Simulation summary

lead metastannate–BaSnxTi1−xO3 (x = 0.5) heterointerface grown on PbSnO3(001) by a dielectric-dependent hybrid+SOC => valence band discontinuity ΔEv (positive if higher in the first layer) 0.749 eV, calculated Eg(first layer) 3.003 eV, calculated Eg(second layer) 4.765 eV
CaSn0.5Ti0.5O3/Ba0.5Sr0.5GeO3 on CaSn0.5Ti0.5O3(001) by a dielectric-dependent hybrid+SOC => valence band discontinuity ΔEv (positive if higher in the first layer) -0.487 eV, calculated Eg(first layer) 5.315 eV, calculated Eg(second layer) 1.536 eV
Si1−xGex (x = 0.96875)–InxGa1−xP (x = 0.5625) heterointerface grown on GaAs(110) by HSE06+SOC => valence band discontinuity ΔEv (positive if higher in the first layer) 0.948 eV, calculated Eg(first layer) 0.720 eV, calculated Eg(second layer) 1.851 eV
strontium hafnate–bismuth scandate heterointerface grown on KNbO3(001) by a dielectric-dependent hybrid+SOC => valence band discontinuity ΔEv (positive if higher in the first layer) -1.336 eV, calculated Eg(first layer) 6.318 eV, calculated Eg(second layer) 3.518 eV
InxGa1−xN (x = 0.25)–InxAl1−xN (x = 0.0625) heterointerface grown on GaN(0001) by HSE06+SOC (remark: this method failed a lab check: barrier for holes) => valence band discontinuity ΔEv (positive if higher in the first layer) 0.781 eV
β-AlxIn1−xGaO3 (x = 0.75)–β-(AlxGa1−x)2O3 (x = 0.25) heterointerface grown on β-Ga2O3(−201) by a dielectric-dependent hybrid+SOC (remark: this method failed a lab check: barrier for holes) => valence band discontinuity ΔEv (positive if higher in the first layer) 0.075 eV
potassium metaantimonate–potassium tantalate heterointerface grown on SrTiO3(001) by a dielectric-dependent hybrid+SOC => valence band discontinuity ΔEv (positive if higher in the first layer) -0.160 eV, calculated Eg(first layer) 1.436 eV, calculated Eg(second layer) 3.854 eV
MgSe1−xTex (x = 0.3125)–indium arsenide heterointerface grown on InAs(110) by HSE06+SOC => valence band discontinuity ΔEv (positive if higher in the first layer) -1.189 eV, calculated Eg(first layer) 2.854 eV, calculated Eg(second layer) 0.300 eV